{"compound": "bare NiSi(010), in the setting Pnma, whose b is the shortest axis", "system": "I atom (bonded to Ti, and to Ni of the surface; one of 2 alike) of intact adsorbed TiI4, coverage 0.89 per nm²", "method": "RPBE ΔSCF on r2SCAN+rVV10 geometries", "remark": "its lab check passed, but had no case like this; the thin slab distorts; the surface is metastable, as it has a lower form; partly dissociated, with a bond stretched by over 18%; at best metastable, as a reacted form is lower", "core-level I 3d5/2 binding energy (from the Fermi level, calibrated to one measured line) [eV]": 619.20}
{"compound": "bare Cu(111)", "system": "I atom (bonded to 3 Cu of the surface; one of 2 alike) of reacted BI3 (split into BI (on Cu) and 2 × I (on Cu)), coverage 1.14 per nm²", "method": "r2SCAN ΔSCF on r2SCAN+rVV10 geometries", "remark": "its lab check passed, but had no case like this; other products may be lower", "core-level I 3d5/2 binding energy (from the Fermi level, calibrated to one measured line) [eV]": 619.33}
{"compound": "silanol-terminated SiO2 (α-cristobalite, (101) face) with 4.9 single ≡Si–OH sites per nm²", "system": "I atom (in HIOSb; bonded to Sb; accepting an H bond from O) of the adsorbed product of the step O-SbI2* + H2O → O-SbI(OH)* + HI (earlier: SbI3 binds at O-H and loses I as HI), surface coverage 0.61 nm⁻²", "method": "PBEsol ΔSCF on r2SCAN+rVV10 geometries", "remark": "its lab check passed, but had no case like this; the product may have lower forms; less sure, as electrons probably drifted into a level that the hole pulls down", "core-level I 3d5/2 binding energy (from the vacuum level of the adsorbate-free surface, calibrated to one measured line) [eV]": 626.13}
{"compound": "hydroxylated wurtzite ZnO(0001), with 5.6 bridging OH per nm²", "system": "I atom (in I3Sn; bonded to Sn, and to Zn of the surface; one of 2 alike) of the adsorbed product of the step O-H* + SnI4 → O-SnI3* + HI, coverage 0.92 per nm²", "method": "PBEsol ΔSCF on r2SCAN+rVV10 geometries", "remark": "its lab check passed, but had no case like this; the slab has an unscreened polarization field; the slab's own field lowers the top's lines by roughly 0.2 eV against the substrate's; the product may have lower forms", "core-level I 3d5/2 binding energy (from the vacuum level of the adsorbate-free surface, calibrated to one measured line) [eV]": 622.99}